First-principles data

gas-phase abstraction from WO2Cl2 by SiH3 to form WO2Cl and SiH3Cl
functional: ωB97X-D3(BJ)
entropy of activation at 298 K with respect to the free reactants (doublet channel, 1 bar standard state): -147.0 J/(mol K)
ΔZPE‡ (doublet, relative to separated reactants): 9.1 kJ mol⁻¹

hafnon (HfSiO4), Si(Hf), charge 0, Cs symmetry, local vibrational mode: the 4th highest of 4, mostly of atoms other than the defect's Si, in a phonon gap
functional: r2SCAN
remark: the structure may be metastable in r2SCAN; may lie within the host's longitudinal optical band
squared amplitude of the normalized mass-weighted eigenvector on a Si atom close to the defect: 0.02

sulfur–vanadium neutral-atom pair in isolation, lowest state found, E(AB) − E(A) − E(B)
functional: scalar-relativistic Hartree-Fock
remark: not checked against measurements
interaction energy at a separation of 1.1 Å: 46.53 eV
interaction energy at a separation of 1.2 Å: 31.05 eV
interaction energy at a separation of 1.3 Å: 20.72 eV
interaction energy at a separation of 1.4 Å: 13.24 eV
interaction energy at a separation of 1.5 Å: 8.071 eV
interaction energy at a separation of 1.6 Å: 4.338 eV

the reaction chain-C6* → CCCCC* + C* on Mo(110), chain-C6: a chain of bare carbon atoms
functional: optB88-vdW//rev-vdW-DF2
remark: not checked against measurements
reaction energy with each species adsorbed separately: -0.03 eV

amorphous phase of In-Ga-Zn-O with 1:1:2 cation stoichiometry, O atom (neighbours Ga at 1.85 Å (which has 4 O), Zn at 2.05 Å (4 O), Zn at 2.07 Å (5 O), In at 2.23 Å (6 O); 2.41 Å from the defect) at interstitial H (charge 0; as H on metal; nearest metals Zn at 1.7 Å, Ga at 2.0 Å, Zn at 2.3 Å, Ga at 2.5 Å and Ga at 3.4 Å)
functional: LAK on r²SCAN geometries
remark: a learned potential made the glass; the structure isn't a minimum in HSE06; this form is never the stable one in HSE06
A_iso(¹⁷O): -35.7 MHz
principal ¹⁷O HFCC (smallest in magnitude): -20.0 MHz
intermediate-magnitude principal value of the ¹⁷O hyperfine tensor: -20.4 MHz
¹⁷O hyperfine coupling A_zz (largest-magnitude principal value): -66.5 MHz

CoSi (P213), free-standing 0.42 nm diameter [110] nanowire, 8 atoms per repeat, as Co4Si4, in a competing spin state with moments of up to 1.52 μB that sum to 4.69 μB
functional: RPBE on rescaled r²SCAN geometries
remark: not checked against measurements; partly reconstructed from the ideal cut; another spin state competes
Sharvin conductance per unit area for current along the wire axis at room temperature: 0.510 ×10¹⁵ S/m²

Ti(C6H6) adsorbed on silicon-terminated C54-TiSi2(111) after deposition of 17.6 at./nm² of silicon, supercell area of 1.82 nm²
functional: rev-vdW-DF2
remark: this method missed its lab check on clean surfaces; the surface itself rearranges; the layer rearranges into a lower form than its reference; an adsorbed state may be short-lived; the layer is metastable; the clean surface's cell may differ in width
E_ads − E_ads(clean surface), positive if weaker: 0.11 eV

beta-Si3N4 (P63/m, #176), S(N), 3-fold Si-coordinated N site, mean distance 1.73 Å, total magnetic moment 1 μB for q = 0 and 0 μB for q = -1
functional: r2SCAN
remark: one charge is never the lowest (negative U); such values missed their lab check
reorganisation energy λ for q = 0, starting at the q = -1 equilibrium geometry: 1.22 eV
S_HR in charge state 0, from the geometry of charge state -1: 26
energy of the effective phonon mode at charge 0, 1D configuration coordinate for the 0/-1 transition: 41 meV
reorganisation energy λ for q = -1, starting at the q = 0 equilibrium geometry: 1.32 eV
S_HR in charge state -1, from the geometry of charge state 0: 26
energy of the effective phonon mode at charge -1, 1D configuration coordinate for the 0/-1 transition: 46 meV

H-precovered 4H-SiC(0001) surface with bilayer steps, bare only where the reaction needs open sites, reaction SiH3* → SiH2* + H* (decomposition of an adsorbed fragment; the group's H moves to a surface C atom that is two bonds from its site) at two neighbouring atoms of a step's edge (C-SiH3 and bare C), 2.62 nm² supercell
functional: ωB97M-V//r²SCAN+rVV10
remark: r2SCAN+rVV10 missed its lab check on barriers
E_act: 0.84 eV
reverse barrier: 1.59 eV

zinc-blende InP, Ca(In), defect charge -1, concentration 1e20 cm⁻³, carrier-phonon scattering not included
functional: PBEsol (partly with r²SCAN force constants) + T-matrix and Boltzmann transport
remark: the same calculation in r2SCAN missed its lab check on dopants that give free carriers; the defect's scattering is probably a little low
thermal conductivity (lattice part, 200 K): 24.6 W m⁻¹ K⁻¹
thermal conductivity (lattice part, 400 K): 14.1 W m⁻¹ K⁻¹
thermal conductivity (lattice part, 600 K): 9.75 W m⁻¹ K⁻¹

monoclinic HfO2 (P21/c, #14), (H(i) + N(i)) complex, net magnetization 0 μB (q = +2), 1 μB (q = +1), metastable geometry for q = +1
functional: HISS
remark: one charge is never the lowest (negative U); such values missed their lab check
E_opt (vertical), electron photoionization to the conduction band from charge +1: 2.05 eV

BaCeO3 defect pyrochlore, stress-free, space group Fd-3m
functional: r²SCAN+rVV10
remark: not checked against measurements; the defect-pyrochlore cell's phonons weren't tested
mean bond distance around Ba: 2.709 Å
effective coordination number (ECN) of barium: 6
mean bond distance around Ce: 2.258 Å
effective coordination number (ECN) of cerium: 6

Ni3Si (Pm-3m, #221), no deviation from stoichiometry
functional: PBEsol + transition-state theory with r²SCAN vibrations
remark: the same calculation in r2SCAN missed its lab check on diffusion in compounds
Arrhenius activation energy of the Si net-transport diffusion coefficient (not the tracer one) at 300 °C: 3.67 eV
log10 of the mass-transport (non-tracer) diffusion coefficient of Si in cm²/s at 100 °C: -49.5
log10 of the mass-transport (non-tracer) diffusion coefficient of Si in cm²/s at 300 °C: -32.2
log10 of the mass-transport (non-tracer) diffusion coefficient of Si in cm²/s at 400 °C: -27.4

Au-for-Ni substitution in amorphous Ni50Zr50, sample mean, one value per site
functional: r2SCAN
remark: not checked against measurements; a learned potential made the glass; only 1 site gave a value; sites were chosen for an easy hop of the host's atom
defect-pair binding energy with a neighbouring V_Ni (positive: attractive, negative: repulsive): -0.11 eV
energy barrier for hopping into an adjacent Ni vacancy: 0.40 eV

α-cristobalite SiO2 (101) with silanol number α_OH = 4.9 nm⁻² (single silanols), O atom (in C4H10AlO; bonded to C and Al; accepting an H bond from O) of the adsorbed product of the step O-H* + AlMe2(OiPr) → O-AlMe(OiPr)* + CH4, at a coverage of 0.61/nm²
functional: r²SCAN+rVV10
remark: the product may have lower forms
d(O–C): 1.43 Å
d(O–Al): 1.74 Å
hydrogen-bond distance to the H of the donor O–H group: 1.59 Å
vertical distance above the highest heavy atom of the adsorbate-free surface: 1.2 Å

clean Cu(100) surface, reaction SiMe3(NMe2) → C5H14NSi* + H* (by C-H scission; SiMe3(NMe2) = (dimethylamino)trimethylsilane), supercell area 1.01 nm², p_gas = 10 Pa
functional: transition-state theory on optB88-vdW//r²SCAN+rVV10
remark: r2SCAN+rVV10 missed its lab check on sticking probabilities; assumes that the H is carried off
log10(net TOF / s⁻¹) at 150 °C, without competing reactions: -5.6
log10(net TOF / s⁻¹) at 250 °C, without competing reactions: -4.8
log10(net TOF / s⁻¹) at 350 °C, without competing reactions: -4.3
log10(net TOF / s⁻¹) at 450 °C, without competing reactions: -3.9